First-principles data

CdInPSe (R3m, No. 160), iron substituting for indium (FeIn)
functional: the study of a defect (r2SCAN+rVV10, against HSE06's band edges)
mid-gap defect formation energy in the most favourable chemical-potential limit: 1.67 eV

PrMg2Ni9 (R-3m)
functional: r²SCAN
cell volume per atom: 13.3 A^3/atom

Ti (P4132, No. 213), (520) facet
functional: r²SCAN
γ_surf: 1.97 J/m^2
measured: Ti (phase not stated): mean surface energy = 1.7 J/m² (high temperature, printed temperature unit doubtful)

BaGeTeO6 (P-6c2), (11-22) surface
functional: r²SCAN
γ_surf: 1.02 J/m^2

In4As3P (Pmm2)
functional: r2SCAN+rVV10
lowest E_f (antisite pair): 2.90 eV

B6P (R-3m, No. 166), (12-32) facet
functional: r2SCAN+rVV10
remark: may be polar
γ_surf: 3.32 J/m^2

Ba6Sb3O2 (I4/mmm)
functional: r2SCAN+rVV10
G-modulus: 15 GPa
modulus of elasticity in tension: 41 GPa

Cu2BeSnTe4 (I-42m, No. 121)
functional: r²SCAN
formation energy: -0.23 eV/atom

Fe9Ti7O24 (P1)
functional: r2SCAN+U
G-modulus: 56 GPa
modulus of elasticity in tension: 154 GPa

Sc2NiSi (P21/m, No. 11), (100) facet, spin polarisation off
functional: r2SCAN+rVV10
electron work function: 3.33 eV

SrPbGeO4 (P212121, No. 19)
functional: HSE
calculated bandgap: 4.82 eV

LiPd2Tl (I4/mmm, No. 139)
functional: r²SCAN
net magnetic moment μ: 0.00 μ_B/atom

Bi8Al7Cr(BO3)16 (P1), (01-1) surface
functional: r²SCAN
remark: perhaps lowered by a distortion
γ_surf: 0.97 J/m^2

RbLuZnSe3 (Cmcm, No. 63)
functional: an optimally tuned hybrid (PBE-based)
optimally tuned α_SR: 38.1 %
spatial spread of the Wannier orbital on which the hybrid functional is tuned: 2.42 Å²

Ga2Ge2O7 (P21/c, No. 14)
functional: DD-r2SCANH with spin-orbit coupling
calculated bandgap: 6.13 eV

Mn5Al (P2/m), (013) surface
functional: r²SCAN
electron work function: 4.43 eV

Heusler Pd2TiSn
functional: r²SCAN
density ρ: 9.53 g cm⁻³
energy relative to competing phases: 25 meV atom⁻¹
cohesive energy E_c: 4.64 eV/atom
DOS at E_F: 0.57 per eV per atom

Sc4RuCu3 (P4/mmm, No. 123)
functional: r²SCAN
formation energy: -0.38 eV/atom

CoSn2 (I4/mcm, No. 140)
functional: r²SCAN
density ρ: 9.04 g cm⁻³
cohesive energy E_c: 3.64 eV/atom
DOS at E_F: 0.295 per eV per atom

Ca7ZnIn16O32 (P-43m, No. 215)
functional: r2SCANh
formation energy: -2.19 eV/atom

HfSnO3 (Amm2, No. 38)
functional: r2SCAN+rVV10
cell volume per atom: 14.1 A^3/atom

MnFe (Pmma, No. 51), (001) facet
functional: r²SCAN
electron work function: 4.06 eV

In7AlAs8 (F-43m)
functional: r2SCAN+rVV10
calculated bandgap: 0.41 eV

La2C2S (C2/c)
functional: r²SCAN
density ρ: 5.33 g cm⁻³
energy relative to competing phases: 35 meV atom⁻¹
cohesive energy E_c: 6.41 eV/atom
DOS at E_F: 0.30 per eV per atom

Ti7Sn16GeO32 (I222, No. 23)
functional: r2SCANh
cell volume per atom: 15.2 A^3/atom

orthorhombic Mn3V2O8
functional: r2SCAN+U
remark: the magnetic order is undecided
net magnetic moment μ: 0.38 μ_B/atom

Sc6Sn2O (Fm-3m, No. 225)
functional: r²SCAN
surface energy of the most stable facet and termination: 0.92 J/m^2
work function of the most stable termination of the lowest-energy surface: 3.46 eV

Hf4Al3 (P6/mmm, No. 191)
functional: r2SCAN+rVV10
Wulff shape elongation: 1
flatness of the equilibrium crystal shape: 1.036
relative area of the most exposed facet family in the Wulff construction: 25 %
area-weighted mean surface energy from the Wulff construction: 2.29 J/m^2
nanoparticle formation energy (size 5 nm): -0.115 eV/atom
equilibrium morphology sphericity: 0.98

La2Rh2In (C2/c)
functional: r²SCAN
formation energy: -0.79 eV/atom

SrTiN2 (P4/nmm)
functional: the study of doping limits (r2SCAN, against HSE06's band edges)
p-type dopability limit above the valence band edge: 0.55 eV
CBM energy minus n-type Fermi-level pinning energy: -1.19 eV

ordered Sc0.25Ga0.75N (Cm, No. 8), copper at an interstitial site (Cu_i)
functional: a hydrogen-like model (on r2SCAN's band mass)
remark: a hydrogen-like estimate
donor energy level below the bottom of the conduction band: 0.03 eV

RuPS (P21/c, No. 14)
functional: HSE
calculated smallest valence-to-conduction band separation at the same k-point: 1.84 eV
calculated electronic band gap E_g with SOC included: 1.25 eV